First-principles data

| Crystal | Symmetry | Theory | Average distance from Ta to its 12 nearest neighbors [Å] |
|---|---|---|---|
| TaNbNi2Pt2 | Pmm2 | DFT-PBEsol | 2.721 |
| Ta3V3Co10 | Imm2 | DFT-PBEsol | 2.589 |